* NH2/NH-terminated β-Si3N4(0001) with 6.0 NH2 nm⁻² and 6.0 NH nm⁻², N atom (in C6H19HfN4; bonded to H, N and Hf; accepting an H bond from N) of the adsorbed product of the step N-Hf(NEtMe)3* + N2H4 → N-Hf(NEtMe)2(NHNH2)* + HNEtMe (earlier: Hf(NEtMe)4 binds at N-H and loses NEtMe as HNEtMe), 0.67 nm⁻² coverage: r²SCAN ΔSCF on r²SCAN+rVV10 geometries (remark: its lab check passed, but had no case like this; the product may have lower forms) N 1s BE (vs. E_vac of the adsorbate-free surface, one-point calibration to experiment) 402.08 eV, N 1s chemical shift referenced to the substrate's own N 1s line 1.66 eV, initial-state contribution to the N 1s core-level shift relative to the substrate peak 1.10 eV, N 1s XPS shift due to final-state effects, measured from the substrate's own peak 0.56 eV
* clean InP(110) slab, N atom (in C2H6N; bonded to 2 C, and to In of the surface) of the adsorbed product of the step Hf(NMe2)4 → Hf(NMe2)3* + NMe2*, 0.68 nm⁻² coverage: r²SCAN ΔSCF on r²SCAN+rVV10 geometries (remark: its lab check passed, but had no case like this; the product may have lower forms) N 1s BE (vs. E_vac of the adsorbate-free surface, one-point calibration to experiment) 401.85 eV
* (101) face of alpha-cristobalite SiO2 carrying 4.9 hydroxyls per square nanometre as single silanols, N atom (in C6H19GaN3; bonded to 2 C and Ga; accepting an H bond from O) of reacted Ga(NMe2)3 (turned into C6H19GaN3 (with H from the slab, on O)), 0.61 nm⁻² coverage: r²SCAN ΔSCF on r²SCAN+rVV10 geometries (remark: its lab check passed, but had no case like this; other products may be lower) N 1s BE (vs. E_vac of the adsorbate-free surface, one-point calibration to experiment) 404.36 eV
* Mo(110) slab with a p(2×1) array of O adatoms in threefold-coordinated hollows (½ monolayer), N atom (in C2H6N; bonded to 2 C, and to 2 Mo of the surface) of reacted Ta(NMe2)5 (split into C8H24N4Ta (on Mo and O) and C2H6N (on Mo)), 0.89 nm⁻² coverage: RPBE ΔSCF on r²SCAN+rVV10 geometries (remark: its lab check passed, but had no case like this; other products may be lower) binding energy E_b of the nitrogen 1s level with respect to the Fermi energy after calibration to one experimental line 398.40 eV
* GaN(10-10) with one NH2 on each surface Ga atom and one H on each surface N atom, surface N atom (bonded to H and 3 Ga; donating an H bond to N; 1.8 Å below the surface's top heavy atom; one of 6 alike): PBEsol ΔSCF on r²SCAN+rVV10 geometries (remark: its lab check passed, but had no case like this) N 1s binding energy (referenced to the vacuum level, calibrated to one measured line) 402.04 eV, N 1s chemical shift referenced to the substrate's own N 1s line 0.80 eV
* clean (0001)-oriented α-Al2O3 surface, N atom (bonded to 2 C and Hf, and to Al of the surface; one of 3 alike) of intact adsorbed Hf(NEtMe)4, 0.73 nm⁻² coverage: r²SCAN ΔSCF on r²SCAN+rVV10 geometries (remark: its lab check passed, but had no case like this) N 1s BE (vs. E_vac of the adsorbate-free surface, one-point calibration to experiment) 403.44 eV
* pristine Ru(0001), N atom (bonded to 2 C and Si, and to Ru of the surface) of intact adsorbed SiMe3(NEt2), 0.99 nm⁻² coverage: PBEsol ΔSCF on r²SCAN+rVV10 geometries (remark: its lab check passed, but had no case like this) binding energy E_b of the nitrogen 1s level with respect to the Fermi energy after calibration to one experimental line 399.14 eV
* clean RuAl(110) slab, N atom (in N2; bonded to N) of reacted N2O (split into N2 (on Ru) and O (on Al and Ru)), 1.00 nm⁻² coverage: RPBE ΔSCF on r²SCAN+rVV10 geometries (remark: its lab check passed, but had no case like this; other products may be lower) binding energy E_b of the nitrogen 1s level with respect to the Fermi energy after calibration to one experimental line 398.48 eV
* bare Si(100), with buckled dimers (p(2×2)), N atom (bonded to 2 C and Si, and to Si of the surface) of intact adsorbed SiMe3(NMe2), coverage 0.85 per nm²: r²SCAN ΔSCF on r²SCAN+rVV10 geometries (remark: its lab check passed, but had no case like this) N 1s BE (vs. E_vac of the adsorbate-free surface, one-point calibration to experiment) 405.44 eV
* amorphous InGaZnO4 with 6.9 OH groups/nm², N atom (bonded to 2 C and Ti, and to Ga of the surface) of intact adsorbed Ti(NMe2)4, 0.86 nm⁻² coverage: HSE06 ΔSCF on r²SCAN+rVV10 geometries (remark: its lab check passed, but had no case like this; one small patch, and a learned potential made the glass; the surface is metastable, as it has a lower form) N 1s BE (vs. E_vac of the adsorbate-free surface, one-point calibration to experiment) 403.37 eV
* AlN(10-10), with one F on each top Al and one H on each top N, surface N atom (bonded to H and 3 Al; 1.6 Å below the surface's top heavy atom; one of 6 alike): r²SCAN ΔSCF on r²SCAN+rVV10 geometries (remark: its lab check passed, but had no case like this) N 1s binding energy (referenced to the vacuum level, calibrated to one measured line) 404.62 eV, N 1s chemical shift referenced to the substrate's own N 1s line 1.18 eV, initial-state contribution to the N 1s core-level shift relative to the substrate peak 0.43 eV, N 1s XPS shift due to final-state effects, measured from the substrate's own peak 0.75 eV
* bare TiN(100), N atom (bonded to 2 C, and to Ti of the surface) of intact adsorbed imidazole, coverage 0.86 per nm²: RPBE ΔSCF on r²SCAN+rVV10 geometries (remark: its lab check passed, but had no case like this; the hole is probably overscreened in this small cell) binding energy E_b of the nitrogen 1s level with respect to the Fermi energy after calibration to one experimental line 399.83 eV, N 1s chemical shift referenced to the substrate's own N 1s line 2.61 eV
* pristine W(110), N atom (in C2H6N; bonded to 2 C, and to 2 W of the surface) of the adsorbed product of the step Hf(NMe2)4 → Hf(NMe2)3* + NMe2*, 0.88 nm⁻² coverage: PBEsol ΔSCF on r²SCAN+rVV10 geometries (remark: its lab check passed, but had no case like this; the product may have lower forms) binding energy E_b of the nitrogen 1s level with respect to the Fermi energy after calibration to one experimental line 398.84 eV
* bare Ir(111), N atom (in CH3N; bonded to C, and to 3 Ir of the surface) of the adsorbed product of the step NMe2* → NMe* + CH3* (earlier: NMe2 is adsorbed alone), coverage 0.98 per nm²: PBEsol ΔSCF on r²SCAN+rVV10 geometries (remark: its lab check passed, but had no case like this; the product may have lower forms) binding energy E_b of the nitrogen 1s level with respect to the Fermi energy after calibration to one experimental line 398.49 eV
* amorphous HfO2 with 6.7 OH groups/nm², N atom (bonded to 2 C and Zr; accepting an H bond from O) of intact adsorbed Zr(NMe2)4, 0.84 nm⁻² coverage: PBEsol ΔSCF on r²SCAN+rVV10 geometries (remark: its lab check passed, but had no case like this; one small patch, and a learned potential made the glass; at best metastable, as a reacted form is lower; a bond of the surface opens) N 1s BE (vs. E_vac of the adsorbate-free surface, one-point calibration to experiment) 402.74 eV